Calculated properties

an unsupported 6-cation-layer HfO2 (-111) slab cleaved from the monoclinic P21/c phase (clean film with 1 Be on the Hf sublattice and 1 O vacancy per cell (A = 44 Å²), Be in the cation layer nearest the vacuum) was studied in r2SCAN+rVV10 (remark: not checked against measurements), where its mean Be ECoN equals 3.0, its avg. bond length (Be) equals 1.575 angstrom, its average atoms-in-molecules (AIM) charge on beryllium equals 1.73 e, its min. V_O–Be spacing equals 2.57 angstrom and its change in bond vectors far from the dopant atoms (mean) equals 0.01 angstrom.